Computed values

crystal  space group  system  method  remark  result
BiN2OSb  Cc  [010]–[001] shear strain: +1.8%  GGA-PBEsol  -  E(ε) − E(0) 0.437 meV/atom; shear stress 0.495 GPa
CoNi5O6  P-3m1  (0001) plane strained biaxially by -1.2%  PET-OMat-S (machine-learned potential)  -  E(ε) − E(0) 2.541 meV/atom; mean biaxial stress (tension positive) -3.596 GPa
Fe2P-type Pt2Ge  P-62m  +2.25% uniaxial strain along [1-100]  PET-OMAD-S (machine-learned potential)  -  E(ε) − E(0) 2.142 meV/atom; axial stress under uniaxial loading (tensile positive) 2.007 GPa
ordered Ge0.2Si0.8  C2/m  +3% [010] uniaxial strain  Tersoff (force field)  -  E(ε) − E(0) 8.134 meV/atom; axial stress under uniaxial loading (tensile positive) 4.261 GPa
InGaPAs  P3m1  -0.5% biaxial strain in the (11-20) plane  PET-OMat-S+D3(BJ) (machine-learned potential)  -  E(ε) − E(0) 0.509 meV/atom; mean biaxial stress (tension positive) -0.660 GPa
NiSe  -  sheet, +2% biaxial strain in its plane  SevenNet-0 (machine-learned potential)  -  E(ε) − E(0) 1.300 meV/atom; mean normal membrane stress (tension positive) 0.316 N/m
NaCl-type InSb  -  +1% strain along the [111] axis, no transverse cell relaxation  r2SCAN meta-GGA  -  E(ε) − E(0) 0.471 meV/atom; axial stress under uniaxial loading (tensile positive) 0.615 GPa
HfO6RuSr2  C2/m  (001) plane strained biaxially by -2%  MACE-MPA-0 (machine-learned potential)  -  E(ε) − E(0) 7.442 meV/atom; mean biaxial stress (tension positive) -4.501 GPa
K2S3  Cmc21  +3% (001) biaxial strain, out-of-plane dimension fixed  PET-OMAD-S (machine-learned potential)  -  E(ε) − E(0) 5.814 meV/atom; mean biaxial stress (tension positive) 1.121 GPa
CaClF  P63/mmc  (11-20) plane strained biaxially by +1%  GGA-PBE  -  E(ε) − E(0) 0.598 meV/atom; mean biaxial stress (tension positive) 0.486 GPa
Cu2GaInO4  C2/m  +2% strain along the [001] axis, no transverse cell relaxation  PET-OMAD-S (machine-learned potential)  -  E(ε) − E(0) 3.064 meV/atom; axial stress under uniaxial loading (tensile positive) 3.868 GPa
anatase O2Ti  I41/amd  [110]–[001] shear strain: +1.5%  PET-MAD-S 1.6 (machine-learned potential)  -  E(ε) − E(0) 0.271 meV/atom; shear stress 0.548 GPa
O6PbSnSrTi  Pmm2  (001) plane strained biaxially by +1.5%  MACE-MPA-0 (machine-learned potential)  -  E(ε) − E(0) 4.577 meV/atom; mean biaxial stress (tension positive) 3.575 GPa
ordered Sn0.375Si0.625  R3m  (0001) plane strained biaxially by -2%  GGA-PBE  -  E(ε) − E(0) 9.448 meV/atom; mean biaxial stress (tension positive) -3.014 GPa
Bi2CrMnYb  P3m1  (0001) plane strained biaxially by +3%  PET-OMat-S (machine-learned potential)  doubtful: it relaxed to a cell whose proportions differ from the given one's by over 8%  E(ε) − E(0) 5.685 meV/atom; mean biaxial stress (tension positive) 0.657 GPa
SeSnTe  -  isolated sheet, both in-plane lattice constants changed by +3.6%  PW91  doubtful  E(ε) − E(0) 19.11 meV/atom
AlGa3In2N6  Pm  (001) plane strained biaxially by +1.5%  GFN1-xTB (tight binding)  -  E(ε) − E(0) 3.337 meV/atom; mean biaxial stress (tension positive) 2.446 GPa
wurtzite MgTe  -  (0001) plane strained biaxially by +2.4%  GGA-PBE  -  E(ε) − E(0) 6.815 meV/atom; mean biaxial stress (tension positive) 1.361 GPa
GeN4SnZn2  Pc  -1% [100] uniaxial strain  GGA-PBEsol  -  E(ε) − E(0) 1.094 meV/atom; axial stress under uniaxial loading (tensile positive) -2.700 GPa
alpha-cristobalite GeO2  P41212  +2.4% (001) biaxial strain, out-of-plane dimension fixed  PBE+D3(BJ)  -  E(ε) − E(0) 2.452 meV/atom; mean biaxial stress (tension positive) 1.154 GPa
Co4N  Pm-3m  +2.4% uniaxial strain along [111], other dimensions held  SevenNet-l3i5 (machine-learned potential)  -  E(ε) − E(0) 4.700 meV/atom; axial stress under uniaxial loading (tensile positive) 5.945 GPa
O3SnZn  R32  (0001) plane strained biaxially by +2.4%  rigid-ion Morse (force field)  -  E(ε) − E(0) 11.99 meV/atom; mean biaxial stress (tension positive) 6.929 GPa
IrO6V3  R3m  (0001) plane strained biaxially by +3%  PET-OMAD-S (machine-learned potential)  -  E(ε) − E(0) 26.52 meV/atom; mean biaxial stress (tension positive) 7.660 GPa
ordered SnSe0.5Te0.5  Amm2  (001) plane strained biaxially by +3%  PBE+rVV10L  -  E(ε) − E(0) 17.92 meV/atom; mean biaxial stress (tension positive) 3.050 GPa